[GGA-PBE] Mg2Cd2S3Se [Cmmm], neutral Se vacancy, under -1% of biaxial strain in the (010) plane ({001} on the underlying tetragonal axes), 32-atom cell: average outward displacement of the defect's nearest neighbors = -0.276 Å, greatest distance moved by any host atom = 1.264 Å
[GGA-PBE] O₂Si [Imma, no. 74], neutral silicon-site vacancy, 36-atom host supercell: average outward displacement of the defect's nearest neighbors = -0.024 Å, greatest distance moved by any host atom = 0.870 Å